{"formula": "MAX-phase CGaMo2", "case": "face: (0 0 1)", "xc": "r2SCAN meta-GGA", "surface energy γ of the (001) face with its energetically favored termination [J/m2]": 1.78, "WF of the (001) termination with the lowest surface energy [eV]": 4.61}
{"formula": "Bi5Ca3Pd6", "sg": "Pmmn", "xc": "r2SCAN meta-GGA", "net spin moment [μB per atom]": 0.00}
{"formula": "CrB-type YGe", "sg": "Cmcm", "case": "(010) surface", "xc": "RPBE", "remark": "on (010), next to Ge and Y", "RPBE energy barrier for N2 dissociation from the molecularly adsorbed state [eV]": 2.05, "dissociative adsorption barrier of gas-phase N2 (RPBE) [eV]": 1.61, "final-state energy EFS for N2 dissociation (adjacent fragments, RPBE) [eV]": -0.36, "RPBE transition-state energy for N2 dissociation [eV]": 1.61}
{"formula": "C3Ga2Zr5", "sg": "R-3m", "xc": "r2SCAN+rVV10", "net spin moment [μB per atom]": 0.00}
{"formula": "B3Ca4LiN6", "sg": "Im-3m", "case": "v_{B}^×, B-rich limit", "xc": "r2SCAN meta-GGA", "E_f [eV]": 4.71}
{"formula": "Ca5Nb4O15", "sg": "P-3c1", "xc": "HSE06 hybrid DFT", "calculated band gap [eV]": 4.62}
{"formula": "(110) BeO2Zn surface", "sg": "I-42d", "case": "sites: 1", "xc": "the study of adsorption in the RPA (on RPBE's orbitals and r2SCAN's structures)", "RPA adsorption energy of H [eV]": 1.13}
{"formula": "Mg4Pd5Sb4", "sg": "R3m", "xc": "r2SCAN+rVV10", "net spin moment [μB per atom]": 0.00}